DFT results

When one P-for-Sc substitution 2.6 Å deep in ScSi(010) with Sc termination (axes c < a < b, P relaxes off the site) is calculated with r2SCAN+rVV10 on rescaled rev-vdW-DF2 geometries (remark: the same calculation in rev-vdW-DF2 missed its lab check on pure metals), the substitution energy of P for Sc (P referenced to gas-phase PH3 minus 3/2 H2, Sc to solid Sc) is 2.82 eV and the segregation energy ΔE_seg referenced to a like site 4.8 Å beneath the surface (negative values favour this site) is -0.16 eV.
When Br_Cu in the outermost atomic layer of Cu(111) (Br relaxes off the site) is calculated with BEEF-vdW on rescaled rev-vdW-DF2 geometries (remark: the same calculation in rev-vdW-DF2 missed its lab check on pure metals), the reaction energy for substituting Br for Cu, consuming HBr(g) and yielding ½ H2(g) and Cu(s) is -0.80 eV and the segregation energy ΔE_seg referenced to a like site 4.1 Å beneath the surface (negative values favour this site) is -3.08 eV.
When N in place of one Si atom 5.6 Å below the Si-terminated ZrSi2(021) surface (axes c < a < b) is calculated with r2SCAN+rVV10 on rescaled rev-vdW-DF2 geometries (remark: the same calculation in rev-vdW-DF2 missed its lab check on pure metals), the substitution energy of N for Si (N referenced to gas-phase NH3 minus 3/2 H2, Si to solid Si) is 2.43 eV.
When Si-terminated hexagonal MoSi2(10-11) with one Mo atom 2.4 Å below the surface replaced by Ru is calculated with RPBE on rescaled rev-vdW-DF2 geometries (remark: the same calculation in rev-vdW-DF2 missed its lab check on pure metals), the E_sub (Ru replacing Mo, solid Ru and Mo as references) is -0.31 eV and the segregation energy ΔE_seg referenced to a like site 4.6 Å beneath the surface (negative values favour this site) is -0.46 eV.
When Ta in place of one Rh atom in the top plane of the Rh(111) surface is calculated with RPBE on rescaled rev-vdW-DF2 geometries (remark: the same calculation in rev-vdW-DF2 missed its lab check on pure metals), the E_sub (Ta replacing Rh, solid Ta and Rh as references) is -1.69 eV and the segregation energy ΔE_seg referenced to a like site 4.3 Å beneath the surface (negative values favour this site) is 0.38 eV.
When zinc incorporated substitutionally at one site in the highest atomic plane of the stepped ruthenium (10-15) surface is calculated with RPBE on rescaled rev-vdW-DF2 geometries (remark: the same calculation in rev-vdW-DF2 missed its lab check on pure metals), the E_sub (Zn replacing Ru, solid Zn and Ru as references) is -1.08 eV and the segregation energy ΔE_seg referenced to a like site 3.9 Å beneath the surface (negative values favour this site) is -1.47 eV.
When one oxygen atom incorporated on the silicon sublattice of CoSi at 0.6 Å below the Co/Si-terminated (100) face (O relaxes off the site) is calculated with r2SCAN+rVV10 on rescaled rev-vdW-DF2 geometries (remark: the same calculation in rev-vdW-DF2 missed its lab check on pure metals; the slab may have a lower magnetic state; the clean slab may be magnetic), the formation energy of substitutional O on the Si site relative to H2O(g) − H2(g) and Si(s) is 1.90 eV.
We ran RPBE on rescaled rev-vdW-DF2 geometries on one In-for-Si substitution 2.7 Å deep in IrSi(011) with Si termination (axes b < a < c) (remark: the same calculation in rev-vdW-DF2 missed its lab check on pure metals) and found that its substitution energy of In for Si (In referenced to gas-phase InH3 minus 3/2 H2, Si to solid Si) is 0.25 eV.